the transition state of the gas-phase ligand exchange Ru(Me-amd)2(CO)2 + BCl3 → Ru(Me-amd)Cl(CO)2 + BCl2N(C(CH3)(NCH3))(CH3) (singlet path, step 1 of 2; Me-amd: N,N'-dimethylacetamidinate) was studied in ωB97X-D3(BJ), where its Ru–N distance (bond broken in the reaction) equals 2.13 Å, its MBO(Ru–N) for the bond broken during the reaction equals 0.46, its B–Cl distance (bond broken in the reaction) equals 1.90 Å, its MBO(B–Cl) for the bond broken during the reaction equals 0.96, its Ru–Cl distance (bond formed in the reaction) equals 2.99 Å and its Ru-Cl Mayer bond order (bond formed by the reaction) equals 0.25.